Crystal & Symmetry & Functional & Result \\
\hline
K2Nb3Cl9 & C2/m & r2SCAN+rVV10 & density 3.23 g/cm³; energy above competing phases -33 meV/atom; cohesive energy 4.26 eV/atom \\
LaFe3Ni2 & P6/mmm & r2SCAN & largest atomic moment 2.85 μB; magnetisation 1.10 T; size of the spin polarisation at Fermi level 65 %; lead of parallel spins over the best other order 21 meV per magnetic atom \\